When cubic Nb₁₅Ru (Pm3̄m) is calculated with DFT-HSE06, the density of states within about 0.4 eV of the Fermi level is 1.041 states/eV per atom.
When the neutral point defect Al_Mo in tetragonal MoIr₅Al₄ (P4/mmm) (40 atoms per supercell, pure elements as reference) is calculated with DFT-PBEsol, the defect formation energy is -0.04 eV.